DFT results

MACE-MPA-0+D3(BJ) (machine-learned potential) run on AlB3N2P2 (Cm), neutral V_P (3-fold site), 32 atoms per supercell, pure elements as reference finished: formation energy = 0.9 eV